First-principles data

- AuCoSr2N (P4/mmm): PET-OMat-S (machine-learned potential) lowest zone-centre optic mode frequency (negative when imaginary) 44.67 1/cm
- GaIn3P3Sb (R3m), -1.5% [1-100] uniaxial strain: DFT (PBEsol) lowest zone-centre optic mode frequency (negative when imaginary) 36.91 1/cm
- Ga5PN3Sb (Imm2): PET-OMat-S (machine-learned potential) (remark: doubtful: it relaxed to a cell whose proportions differ from the given one's by over 8%) lowest zone-centre optic mode frequency (negative when imaginary) 41.01 1/cm
- CsSbSe2 (R3m): DFT (PBEsol) lowest zone-centre optic mode frequency (negative when imaginary) 46.98 1/cm
- CaAg2Ga (R-3m): vdW-DF-cx (remark: doubtful: it relaxed to a cell whose proportions differ from the given one's by over 8%) lowest zone-centre optic mode frequency (negative when imaginary) 49.70 1/cm
- AgSc3Y2Se8 (R3m): MACE-MPA-0 (machine-learned potential) lowest zone-centre optic mode frequency (negative when imaginary) 49.83 1/cm
- Zr2S (P6_3/mmc): DFT (PBEsol) lowest zone-centre optic mode frequency (negative when imaginary) 77.82 1/cm
- CaBaBO3F (P-6): r2SCAN meta-GGA lowest zone-centre optic mode frequency (negative when imaginary) 106.9 1/cm, direction-averaged optical dielectric constant 2.798, direction-averaged n(0) 1.673, Δn (n_e − n_o) -0.025
- Bi2Mg4O (I4/mmm): DFT-LDA lowest zone-centre optic mode frequency (negative when imaginary) 62.03 1/cm
- cooperite (platinum(II) sulfide), -4.5% isotropic strain within the (100) plane: DFT (PBEsol) lowest zone-centre optic mode frequency (negative when imaginary) 105.5 1/cm
- Ge3Si7 (R3m): DFT (PBEsol) lowest zone-centre optic mode frequency (negative when imaginary) 60.47 1/cm
- AgMgTi4Zr6 (I4/mmm): r2SCAN meta-GGA lowest zone-centre optic mode frequency (negative when imaginary) 68.29 1/cm
- Ga2Ti6As (P-62m): PET-OMAD-S (machine-learned potential) lowest zone-centre optic mode frequency (negative when imaginary) 102.4 1/cm
- cuprite (cuprous oxide), +3% [110]/[001] shear strain: PET-OMat-S+D3(BJ) (machine-learned potential) lowest zone-centre optic mode frequency (negative when imaginary) 36.85 1/cm
- Cs2ZnCl4 (cesium tetrachlorozincate) (I4/mmm): HSE06 hybrid DFT lowest zone-centre optic mode frequency (negative when imaginary) -70.45 1/cm
- Ba2Zn2SiPb (P-6m2): vdW-DF lowest zone-centre optic mode frequency (negative when imaginary) 34.97 1/cm
- ZnPd5V (P4/mmm): HSE06 hybrid DFT lowest zone-centre optic mode frequency (negative when imaginary) 89.17 1/cm
- InCu (P6_3/mmc), -3% [1-100] uniaxial strain: DFT-LDA lowest zone-centre optic mode frequency (negative when imaginary) 114.8 1/cm
- Cd3N (P-6m2): PET-OMat-S (machine-learned potential) lowest zone-centre optic mode frequency (negative when imaginary) 42.02 1/cm
- InAlN2 (P3m1), +0.8% uniaxial strain along [1-100]: DFT (PBEsol) lowest zone-centre optic mode frequency (negative when imaginary) 142.6 1/cm, direction-averaged lattice contribution to the thermal conductivity at 300 K 85.94 W m-1 K-1, 300 K lattice thermal conductivity (LTC) transverse to the c axis 94.22 W m-1 K-1, phonon thermal conductivity along the c-axis at 300 K 69.38 W m-1 K-1, lattice thermal conductivity (κ_xx + κ_yy + κ_zz)/3 at 300 K with one isotope per element 86.83 W m-1 K-1
- CdCsAs (P4/nmm): r2SCAN meta-GGA lowest zone-centre optic mode frequency (negative when imaginary) 51.71 1/cm, direction-averaged lattice contribution to the thermal conductivity at 300 K 1.584 W m-1 K-1, 300 K lattice thermal conductivity (LTC) transverse to the c axis 2.064 W m-1 K-1, lattice thermal conductivity (κ_xx + κ_yy + κ_zz)/3 at 300 K with one isotope per element 1.587 W m-1 K-1
- GeSc2STe3 (R3m), +0.5% isotropic strain within the (0001) plane: rVV10 lowest zone-centre optic mode frequency (negative when imaginary) 33.06 1/cm
- PtSrBaSi (R3m): DFT (PBEsol) lowest zone-centre optic mode frequency (negative when imaginary) 65.50 1/cm, ρ_ab (phonon-limited, 300 K) 60.79 μΩ·cm, ρ_ph(300 K) along c 604.7 μΩ·cm, λ_ep 0.311, electron mean free path at 300 K 4.570 nm
- Ga2CuLiSe2S2 (C2), +2.4% isotropic strain within the (010) plane: HSE06 hybrid DFT lowest zone-centre optic mode frequency (negative when imaginary) 72.76 1/cm
- CaAs2 (P2_1/m): SevenNet-0 (machine-learned potential) (remark: doubtful: it relaxed to a cell whose proportions differ from the given one's by over 8%) lowest zone-centre optic mode frequency (negative when imaginary) 52.43 1/cm
- SnThNa2S4 (P2/m): HSE06 hybrid DFT lowest zone-centre optic mode frequency (negative when imaginary) 41.40 1/cm
- ZnFeY2C (P4/mmm), +1.2% [110] uniaxial strain: DFT (PBEsol) lowest zone-centre optic mode frequency (negative when imaginary) 48.72 1/cm
- NbMoS4 (Amm2): r2SCAN+D3(BJ) lowest zone-centre optic mode frequency (negative when imaginary) 154.3 1/cm
- AlIn4P4Sb (Imm2): DFT (PBEsol) lowest zone-centre optic mode frequency (negative when imaginary) 34.91 1/cm, direction-averaged lattice contribution to the thermal conductivity at 300 K 10.73 W m-1 K-1, lattice thermal conductivity (κ_xx + κ_yy + κ_zz)/3 at 300 K with one isotope per element 10.77 W m-1 K-1
- Zn3MgS2Te2 (C2), -1.6% [100] uniaxial strain: PET-OMat-S (machine-learned potential) lowest zone-centre optic mode frequency (negative when imaginary) 65.13 1/cm
- BiZn4CsAs2 (P4/mmm): HSE06 hybrid DFT lowest zone-centre optic mode frequency (negative when imaginary) -41.71 1/cm
- Nb2Mo3 (R-3m): r2SCAN meta-GGA lowest zone-centre optic mode frequency (negative when imaginary) 199.9 1/cm